DFT results

Compound & Symmetry & System & Theory & Remark & Isotropic surface stress f (tensile positive) [N/m] \\
\hline
AgAu3Zn2 & Cmmm & (110) surface, ending in half a plane of Ag over Au & DFT-r2SCAN & - & 1.3 \\
orthorhombic LiO$_2$ & - & (001) surface plane, top layer half a plane of LiO$_2$, then LiO$_2$ & DFT-r2SCAN & - & 0.3 \\
Fe3Al2Si3 & P-1 & (001) surface, ending in Si over Fe & DFT-r2SCAN & - & 1.2 \\
Sc$_4$BBi$_2$ & I4/mmm & (103) surface plane, top layer half a plane of Sc, then Sc and Bi & DFT-r2SCAN & - & 0.4 \\
beta-SnSe & - & (111) surface plane, top layer SnSe, then SnSe & r2SCAN+rVV10 & - & -0.5 \\
PtLaSr$_2$ & P4/nmm & (100) surface plane, top layer PtLaSr2, then PtLaSr2 & DFT-r2SCAN & - & 0.1 \\
Ge4Se3S & Pmn21 & (110) surface, ending in Se over Ge & DFT-r2SCAN & - & 0.4 \\
WC-type NbN & P$\bar{6}$m2 & (0001) surface plane, top layer half a plane of N, then Nb & DFT-r2SCAN & - & -0.5 \\
K2SnCl6 & P21/c & (10-2) surface, ending in Cl over KCl & r2SCAN+rVV10 & - & 0.0 \\
Ba2MnIr3O12 & R-3m & (0001) surface, ending in half a plane of Mn over Ba & DFT-r2SCAN & - & -1.2 \\
Ir$_4$LaB$_4$ & P4$_2$/n & (110) surface plane, top layer half a plane of La, then B & DFT-r2SCAN & - & 2.3 \\
InZn$_2$Ca & Pmma & (100) surface plane, top layer half a plane of Zn, then CaZnIn & DFT-r2SCAN & - & 1.4 \\
Ir$_2$CaO$_6$ & Pnma & (110) surface plane, top layer O, then O, O and O & DFT-r2SCAN & - & -0.1 \\
GaCoY & Pnma & (001) surface plane, top layer Y, then Ga & DFT-r2SCAN & - & 1.6 \\
Ga$_3$Pd$_2$La & P6/mmm & (10$\bar{1}$1) surface plane, top layer half a plane of Ga, then Pd & DFT-r2SCAN & - & 0.7 \\
TaTe$_3$ & Cmcm & (041) surface plane, top layer Te, then Te, Ta and Te & r2SCAN+rVV10 & - & 0.3 \\
CeSrI$_4$ & C2/c & (110) surface plane, top layer SrI, then I & DFT-r2SCAN & - & 0.2 \\
VBa$_2$O$_4$ & P2$_1$/c & (010) surface plane, top layer half a plane of Ba$_2$O$_2$, then Ba & r2SCAN+U & The ionisation energy lies outside the usual range, so it may be wrong & 0.0 \\
L21 MnNi$_2$Ge & - & (111) surface plane, top layer half a plane of Mn, then Ni & DFT-r2SCAN & - & 2.4 \\
In$_5$CaO$_8$ & F$\bar{4}$3m & (110) surface plane, top layer half a plane of O, then half a plane of In, half a plane of O and CaIn$_3$O$_4$ & DFT-r2SCAN & - & 1.1 \\
L12 RhMn$_3$ & - & (111) surface plane, top layer RhMn3, then RhMn3 & DFT-r2SCAN & - & 0.8 \\
Ag$_6$BaF$_{12}$ & R$\bar{3}$m & (0001) surface plane, top layer Ag6BaF12, then Ag6BaF12 & DFT-r2SCAN & - & 0.8 \\
In$_4$NiLa & Cmcm & (010) surface plane, top layer half a plane of In, then In & DFT-r2SCAN & - & 0.8 \\
Cu$_2$SiTe$_3$ & Imm2 & (010) surface plane, top layer CuTe, then SiTe & r2SCAN+rVV10 & - & -0.1 \\
NbInS$_2$ & P$\bar{6}$m2 & (0001) surface plane, top layer half a plane of In, then S & DFT-r2SCAN & - & -1.2 \\
Ba8IrPtAu2 & P2/m & (10-1) surface, ending in 2 Ba over 2 Ba and IrPtAu2 & DFT-r2SCAN & - & 0.2 \\
Sn$_3$Eu & Pm$\bar{3}$m & (110) surface plane, top layer half a plane of Sn, then EuSn & DFT-r2SCAN & - & 0.3 \\
Ti$_6$C$_3$N$_2$ & C2/m & (001) surface plane, top layer half a plane of N, then 3 Ti & DFT-r2SCAN & - & 0.0 \\
B2 CdLa & - & (100) surface plane, top layer half a plane of Cd, then La & DFT-r2SCAN & - & 0.6 \\
C$_5$H$_3$ClCuNS & P2$_1$/c & (001) surface plane, top layer H, then H, C (out of CH), C (out of CN), Cl (out of CSCl), C, C, CS (out of CSCl), N (out of CN), H (out of CH), Cu and H & r2SCAN+rVV10 & - & 0.0 \\
Sb$_2$Te$_2$S & Pnma & (011) surface plane, top layer Te, then Sb & r2SCAN+rVV10 & - & 0.3 \\
BaSn & Cmcm & (001) surface, ending in half a plane of BaSn over BaSn & DFT-r2SCAN & - & 0.6 \\